DFT results

Q: What does LAK on r²SCAN geometries give for an H atom (neighbours Zn at 1.73 Å (which has 4 O), Zn at 1.76 Å (4 O); nearest O at 2.44 and 2.47 Å) at interstitial H (charge 0; as H on metal; nearest metals Zn at 1.7 Å, Zn at 1.8 Å, Zn at 2.9 Å, Zn at 3.2 Å and Zn at 3.2 Å) in amorphous In-Zn oxide (In:Zn = 1:5) (remark: a learned potential made the glass; this form is never the stable one in HSE06)?
A: The net s spin on the atom (in its PAW sphere) is 0.143 electrons.

Q: What does LAK on r²SCAN geometries give for an O atom (neighbours Ga at 1.85 Å (which has 3 O), Ga at 1.87 Å (5 O), Ga at 1.95 Å (5 O); 3.43 Å from the defect) at an O vacancy holding one H (charge 0; as H on metal; the missing O was bonded to 3 Ga; nearest metals Ga at 1.8 Å, Ga at 2.2 Å, Ga at 2.2 Å, Ga at 3.0 Å and Ga at 3.2 Å) in non-crystalline Ga₂O₃ (remark: a learned potential made the glass; this form is never the stable one in HSE06)?
A: The net s spin on the atom (in its PAW sphere) is 0.005 electrons and the net p spin on the atom (in its PAW sphere) is 0.037 electrons.

Task: estimate the HSE06 on r²SCAN geometries result for a Ga atom (neighbours O at 1.87, 1.92, 1.98, 1.99 and 2.06 Å; nearest metal In at 3.00 Å; 4.92 Å from the defect) at an O vacancy (charge +1; the missing O was bonded to 1 In, 1 Ga and 2 Zn; nearest metals Ga at 1.8 Å, In at 2.1 Å, Zn at 2.3 Å, Zn at 2.5 Å and In at 3.6 Å) in amorphous InGaZnO4 (cooled at 270 K/ps) (remark: a learned potential made the glass; this form is never the stable one in HSE06).
Answer: net s spin on the atom (in its PAW sphere) 0.004 electrons, net p spin on the atom (in its PAW sphere) 0.004 electrons and net d spin on the atom (in its PAW sphere) 0.001 electrons

Task: estimate the DFT (r2SCAN) result for a Ga atom (neighbours O at 1.87, 1.88, 1.90 and 1.91 Å; nearest metal In at 3.14 Å; 4.4 Å from the defect) at an O vacancy (charge +1; the missing O was bonded to 4 In; nearest metals In at 2.1 Å, In at 2.2 Å, In at 2.3 Å, In at 2.7 Å and Ga at 3.6 Å) in amorphous indium gallium oxide with an atomic In:Ga ratio of 2:1 (remark: a learned potential made the glass; this form is never the stable one in HSE06).
Answer: net s spin on the atom (in its PAW sphere) 0.003 electrons, net p spin on the atom (in its PAW sphere) 0.003 electrons and net d spin on the atom (in its PAW sphere) 0.001 electrons

Q: What does LAK on r²SCAN geometries give for an In atom (neighbours O at 2.04, 2.08, 2.09, 2.22 and 2.29 Å; nearest metal Ga at 3.24 Å; 5.14 Å from the defect) at an O vacancy (charge +1; the missing O was bonded to 3 Ga; nearest metals Ga at 2.0 Å, Ga at 2.0 Å, Ga at 2.4 Å, In at 3.4 Å and Ga at 3.7 Å) in amorphous indium gallium oxide with an atomic In:Ga ratio of 1:1 (remark: a learned potential made the glass; it may ionize in a larger cell; this form is never the stable one in HSE06)?
A: The net s spin on the atom (in its PAW sphere) is 0.010 electrons, the net p spin on the atom (in its PAW sphere) is 0.004 electrons and the net d spin on the atom (in its PAW sphere) is 0.001 electrons.

Q: What does DFT (r2SCAN) give for an In atom (neighbours O at 2.10, 2.11, 2.14, 2.17, 2.21 and 2.34 Å; nearest metal Zn at 3.12 Å; 2.91 Å from the defect) at interstitial H (charge 0; as H on metal; nearest metals Zn at 1.8 Å, Zn at 1.9 Å, Zn at 2.4 Å, In at 2.6 Å and In at 2.9 Å) in amorphous indium zinc oxide with an atomic In:Zn ratio of 2:1 (remark: a learned potential made the glass; the structure isn't a minimum in HSE06; this form is never the stable one in HSE06)?
A: The net s spin on the atom (in its PAW sphere) is -0.001 electrons, the net p spin on the atom (in its PAW sphere) is -0.002 electrons and the net d spin on the atom (in its PAW sphere) is 0.000 electrons.

Q: What does LAK on r²SCAN geometries give for a Ga atom (neighbours O at 1.86, 1.86, 1.95 and 1.98 Å; nearest metal Ga at 2.81 Å; 1.9 Å from the defect) at an O vacancy (charge +1; the missing O was bonded to 3 Ga; nearest metals Ga at 1.8 Å, Ga at 1.9 Å, Ga at 2.7 Å, Ga at 3.4 Å and Zn at 3.4 Å) in amorphous gallium zinc oxide with an atomic Ga:Zn ratio of 2:1 (remark: a learned potential made the glass; this form is never the stable one in HSE06)?
A: The net s spin on the atom (in its PAW sphere) is 0.055 electrons, the net p spin on the atom (in its PAW sphere) is 0.046 electrons and the net d spin on the atom (in its PAW sphere) is 0.010 electrons.

Q: What does LAK on r²SCAN geometries give for a Ga atom (neighbours O at 1.82, 1.86 and 1.89 Å; nearest metal Zn at 2.57 Å; 4.32 Å from the defect) with the most spin in its sphere at an O vacancy holding one H (charge 0; as H on metal; the missing O was bonded to 2 In and 2 Zn; nearest metals Zn at 1.9 Å, In at 2.1 Å, In at 2.3 Å, Zn at 2.4 Å and Ga at 2.7 Å) in amorphous In-Ga-Zn oxide (In:Ga:Zn = 2:1:2) (remark: a learned potential made the glass; it may ionize in a larger cell; this form is never the stable one in HSE06)?
A: The net s spin on the atom (in its PAW sphere) is 0.135 electrons, the net p spin on the atom (in its PAW sphere) is 0.124 electrons and the net d spin on the atom (in its PAW sphere) is 0.000 electrons.

Q: What does LAK on r²SCAN geometries give for a Ga atom (neighbours O at 1.80, 1.83, 1.98 and 2.23 Å; nearest metal Zn at 2.62 Å; 1.98 Å from the defect) at an O vacancy (charge +1; the missing O was bonded to 1 Ga and 2 Zn; nearest metals Zn at 1.6 Å, Ga at 2.0 Å, Zn at 2.2 Å, Ga at 3.2 Å and In at 3.6 Å) in amorphous multicomponent oxide with In, Ga and Zn cations in a mole ratio of 1:4:1 (remark: a learned potential made the glass; this form is never the stable one in HSE06)?
A: The net s spin on the atom (in its PAW sphere) is 0.044 electrons, the net p spin on the atom (in its PAW sphere) is 0.073 electrons and the net d spin on the atom (in its PAW sphere) is 0.014 electrons.

Task: estimate the DFT (r2SCAN) result for a Zn atom (neighbours O at 1.91, 1.94 and 2.04 Å; nearest metal In at 2.79 Å; 1.73 Å from the defect) at an O vacancy (charge +1; the missing O was bonded to 2 In and 2 Zn; nearest metals Zn at 1.7 Å, In at 2.1 Å, Zn at 2.3 Å, In at 2.4 Å and In at 3.8 Å) in amorphous In-Ga-Zn oxide (In:Ga:Zn = 3:1:1) (remark: a learned potential made the glass; it may ionize in a larger cell; this form is never the stable one in HSE06).
Answer: net s spin on the atom (in its PAW sphere) 0.037 electrons, net p spin on the atom (in its PAW sphere) 0.045 electrons and net d spin on the atom (in its PAW sphere) 0.013 electrons

Task: estimate the LAK on r²SCAN geometries result for an O atom (neighbours Ga at 1.87 Å (which has 4 O), Ga at 1.95 Å (5 O), In at 2.25 Å (5 O); H at 2.21 Å; 2.21 Å from the defect) at interstitial H (charge 0; as H on metal; nearest metals Zn at 1.9 Å, In at 2.2 Å, Ga at 2.2 Å, Ga at 3.1 Å and Ga at 3.3 Å) in amorphous In-Ga-Zn oxide (In:Ga:Zn = 1:3:2) (remark: a learned potential made the glass; the structure isn't a minimum in HSE06; this form is never the stable one in HSE06).
Answer: net s spin on the atom (in its PAW sphere) 0.006 electrons and net p spin on the atom (in its PAW sphere) 0.126 electrons

Q: What does LAK on r²SCAN geometries give for an O atom (neighbours Ga at 1.84 Å (which has 4 O), Zn at 1.96 Å (4 O), Zn at 2.01 Å (4 O); H at 2.17 Å; 2.17 Å from the defect) at interstitial H (charge 0; as H on metal; nearest metals Zn at 1.8 Å, Zn at 2.3 Å, Zn at 2.4 Å, Ga at 2.7 Å and Ga at 2.8 Å) in amorphous Ga-Zn oxide (Ga:Zn = 1:2) (remark: a learned potential made the glass; the structure isn't a minimum in HSE06; this form is never the stable one in HSE06)?
A: The net s spin on the atom (in its PAW sphere) is 0.008 electrons and the net p spin on the atom (in its PAW sphere) is 0.184 electrons.

Task: estimate the HSE06 on r²SCAN geometries result for an O atom (neighbours Ga at 1.85 Å (which has 4 O), Zn at 1.94 Å (4 O), In at 2.21 Å (6 O); H at 2.11 Å; 2.11 Å from the defect) at interstitial H (charge 0; as H on metal; nearest metals Zn at 1.8 Å, Ga at 2.2 Å, In at 3.2 Å, In at 3.3 Å and Ga at 3.3 Å) in amorphous In-Ga-Zn oxide (In:Ga:Zn = 1:2:1) (remark: a learned potential made the glass; the structure isn't a minimum in HSE06; this form is never the stable one in HSE06).
Answer: net s spin on the atom (in its PAW sphere) 0.010 electrons and net p spin on the atom (in its PAW sphere) 0.176 electrons

Q: What does DFT (r2SCAN) give for an O atom (neighbours Ga at 1.81 Å (which has 4 O), Ga at 1.86 Å (3 O), In at 2.25 Å (6 O); 2.69 Å from the defect) at an O vacancy (charge +1; the missing O was bonded to 1 In, 1 Ga and 2 Zn; nearest metals Ga at 1.7 Å, Zn at 2.2 Å, In at 2.4 Å, Zn at 2.9 Å and Ga at 3.2 Å) in amorphous In-Ga-Zn oxide (In:Ga:Zn = 1:1:2) (remark: a learned potential made the glass; this form is never the stable one in HSE06)?
A: The net s spin on the atom (in its PAW sphere) is 0.005 electrons and the net p spin on the atom (in its PAW sphere) is 0.061 electrons.

Q: What does LAK on r²SCAN geometries give for an O atom (neighbours Ga at 1.90 Å (which has 4 O), Ga at 1.91 Å (3 O), Zn at 2.05 Å (4 O), Zn at 2.30 Å (5 O); 2.41 Å from the defect) at an O vacancy (charge +1; the missing O was bonded to 2 Ga and 1 Zn; nearest metals Ga at 1.6 Å, Ga at 1.8 Å, Zn at 2.5 Å, Ga at 3.0 Å and Zn at 3.3 Å) in amorphous gallium zinc oxide with an atomic Ga:Zn ratio of 1:1 (remark: a learned potential made the glass; this form is never the stable one in HSE06)?
A: The net s spin on the atom (in its PAW sphere) is 0.008 electrons and the net p spin on the atom (in its PAW sphere) is 0.053 electrons.

Q: What does LAK on r²SCAN geometries give for an In atom (neighbours O at 2.11, 2.14, 2.31, 2.41 and 2.57 Å; nearest metal Zn at 3.01 Å; 1.86 Å from the defect) with the most spin in its sphere at an O vacancy (charge +1; the missing O was bonded to 2 In, 1 Ga and 1 Zn; nearest metals In at 1.9 Å, Zn at 2.2 Å, In at 2.4 Å, Ga at 2.6 Å and Ga at 3.7 Å) in amorphous multicomponent oxide with In, Ga and Zn cations in a mole ratio of 2:3:1 (remark: a learned potential made the glass; it may ionize in a larger cell; this form is never the stable one in HSE06)?
A: The net s spin on the atom (in its PAW sphere) is 0.200 electrons, the net p spin on the atom (in its PAW sphere) is 0.080 electrons and the net d spin on the atom (in its PAW sphere) is -0.004 electrons.

Q: What does LAK on r²SCAN geometries give for a Zn atom (neighbours O at 1.98, 2.00, 2.01 and 2.06 Å; H at 1.84 Å; nearest metal In at 2.91 Å; 1.84 Å from the defect) at interstitial H (charge 0; as H on metal; nearest metals Zn at 1.8 Å, In at 2.3 Å, In at 2.8 Å, Zn at 3.0 Å and Ga at 3.1 Å) in amorphous In-Ga-Zn oxide (In:Ga:Zn = 3:1:2) (remark: a learned potential made the glass; the structure isn't a minimum in HSE06; this form is never the stable one in HSE06)?
A: The net s spin on the atom (in its PAW sphere) is -0.011 electrons, the net p spin on the atom (in its PAW sphere) is -0.007 electrons and the net d spin on the atom (in its PAW sphere) is 0.054 electrons.

Task: estimate the DFT (r2SCAN) result for an In atom (neighbours O at 2.09, 2.09, 2.12, 2.20 and 2.47 Å; nearest metal Ga at 3.07 Å; 2.7 Å from the defect) at an O vacancy (charge +1; the missing O was bonded to 3 In and 1 Ga; nearest metals In at 1.6 Å, Ga at 2.0 Å, In at 2.5 Å, In at 2.7 Å and Zn at 3.3 Å) in amorphous multicomponent oxide with In, Ga and Zn cations in a mole ratio of 3:2:1 (remark: a learned potential made the glass; it may ionize in a larger cell; this form is never the stable one in HSE06).
Answer: net s spin on the atom (in its PAW sphere) 0.007 electrons, net p spin on the atom (in its PAW sphere) 0.000 electrons and net d spin on the atom (in its PAW sphere) 0.000 electrons

Task: estimate the DFT (r2SCAN) result for an O atom (neighbours Ga at 1.89 Å (which has 3 O), Zn at 1.99 Å (4 O), Zn at 2.02 Å (4 O), Zn at 2.11 Å (4 O); 3.04 Å from the defect) at an O vacancy (charge +1; the missing O was bonded to 1 In, 1 Ga and 1 Zn; nearest metals Ga at 1.8 Å, Zn at 2.1 Å, In at 2.4 Å, Zn at 3.3 Å and Zn at 3.8 Å) in amorphous multicomponent oxide with In, Ga and Zn cations in a mole ratio of 5:1:6 (remark: a learned potential made the glass; it may ionize in a larger cell; this form is never the stable one in HSE06).
Answer: net s spin on the atom (in its PAW sphere) 0.007 electrons and net p spin on the atom (in its PAW sphere) 0.056 electrons

Q: What does LAK on r²SCAN geometries give for a Ga atom (neighbours O at 1.82, 1.84, 1.86 and 1.88 Å; nearest metal Zn at 2.80 Å; 2.32 Å from the defect) at an O vacancy (charge +1; the missing O was bonded to 1 Ga and 3 Zn; nearest metals Zn at 1.4 Å, Zn at 2.1 Å, Zn at 2.2 Å, Ga at 2.3 Å and Zn at 3.4 Å) in amorphous gallium zinc oxide with an atomic Ga:Zn ratio of 1:5 (remark: a learned potential made the glass; this form is never the stable one in HSE06)?
A: The net s spin on the atom (in its PAW sphere) is -0.003 electrons, the net p spin on the atom (in its PAW sphere) is -0.004 electrons and the net d spin on the atom (in its PAW sphere) is 0.001 electrons.

Q: What does HSE06 on r²SCAN geometries give for an O atom (neighbours Zn at 1.94 Å (which has 3 O), Zn at 1.94 Å (4 O), Zn at 2.01 Å (5 O), Zn at 2.18 Å (5 O); 2.71 Å from the defect) at an O vacancy holding two H (charge +1; as two H on metals; the missing O was bonded to 1 In and 3 Zn; nearest metals Zn at 1.9 Å, Zn at 2.1 Å, Zn at 2.2 Å, In at 2.4 Å and Zn at 3.0 Å) in amorphous In-Zn oxide (In:Zn = 1:3) (remark: a learned potential made the glass; the structure isn't a minimum in HSE06; this form is never the stable one in HSE06)?
A: The net s spin on the atom (in its PAW sphere) is 0.001 electrons and the net p spin on the atom (in its PAW sphere) is 0.076 electrons.

Task: estimate the LAK on r²SCAN geometries result for an In atom (neighbours O at 2.13, 2.14, 2.17, 2.22, 2.26 and 2.27 Å; nearest metal In at 3.14 Å; 3.04 Å from the defect) at interstitial H (charge 0; as H on metal; nearest metals Zn at 1.9 Å, Zn at 2.8 Å, Zn at 3.0 Å, In at 3.0 Å and In at 3.1 Å) in amorphous indium zinc oxide with an atomic In:Zn ratio of 5:1 (remark: a learned potential made the glass; this form is never the stable one in HSE06).
Answer: net s spin on the atom (in its PAW sphere) -0.002 electrons, net p spin on the atom (in its PAW sphere) -0.002 electrons and net d spin on the atom (in its PAW sphere) 0.000 electrons

Task: estimate the DFT (r2SCAN) result for an In atom (neighbours O at 2.03, 2.08, 2.13, 2.18 and 2.30 Å; nearest metal Ga at 2.95 Å; 4.71 Å from the defect) at an O vacancy (charge +1; the missing O was bonded to 1 In, 1 Ga and 1 Zn; nearest metals Ga at 1.7 Å, In at 2.0 Å, Zn at 2.3 Å, In at 3.2 Å and Zn at 3.4 Å) in amorphous multicomponent oxide with In, Ga and Zn cations in a mole ratio of 4:2:3 (remark: a learned potential made the glass; this form is never the stable one in HSE06).
Answer: net s spin on the atom (in its PAW sphere) 0.001 electrons, net p spin on the atom (in its PAW sphere) 0.002 electrons and net d spin on the atom (in its PAW sphere) 0.001 electrons

Q: What does LAK on r²SCAN geometries give for an H atom (neighbours Zn at 1.70 Å (which has 4 O); nearest O at 2.25 and 2.33 Å) with the most spin in its sphere at interstitial H (charge 0; as H on metal; nearest metals Zn at 1.7 Å, In at 2.5 Å, In at 2.7 Å, Zn at 2.9 Å and In at 3.1 Å) in amorphous In-Ga-Zn oxide (In:Ga:Zn = 4:1:1) (remark: a learned potential made the glass; the structure isn't a minimum in HSE06; this form is never the stable one in HSE06)?
A: The net s spin on the atom (in its PAW sphere) is 0.235 electrons.